Simulation summary

* Pbcn ZrO2 (100) slab in vacuum (6 cation layers), planes indexed in a 5.0 × 5.6 × 5.2 Å lattice, strained by +1.5% along both in-plane axes, bare surfaces: one-shot HSE06 on r2SCAN+rVV10 orbitals and geometries (remark: not checked against measurements; the Pbcn crystal isn't quite a minimum) surface energy (mean of both faces, relative to the equally strained crystal) 1.78 J/m², energy relative to the bulk monoclinic (P21/c) phase without strain 654.7 meV per cation
* free-standing (101) slab of tetragonal (P42/nmc) Hf0.5Zr0.5O2 with 10 cation layers, indices defined for lattice constants 3.6, 3.6, 5.2 Å, hafnium and zirconium occupying alternate planes, nothing adsorbed: LDA on r2SCAN+rVV10 geometries (remark: not checked against measurements) surface energy (mean of both faces) 1.44 J/m², energy relative to the bulk monoclinic (P21/c) phase 287.6 meV per cation, energy of the crystal that it was cut from relative to the bulk monoclinic (P21/c) phase 84.7 meV per cation, magnitude of the difference between its faces' vacuum levels 0.00 eV
* substrate-free HfO2 film 8 cation layers thick, cut parallel to the (001) plane of the antipolar Pbca crystal, clean slab, indexed to a 10.0 × 5.2 × 5.0 Å bulk cell: PBEsol on r2SCAN+rVV10 geometries (remark: not checked against measurements) surface energy (mean of both faces) 1.77 J/m², energy relative to the bulk monoclinic (P21/c) phase 401.4 meV per cation, energy of the crystal that it was cut from relative to the bulk monoclinic (P21/c) phase 42.3 meV per cation, magnitude of the difference between its faces' vacuum levels 0.00 eV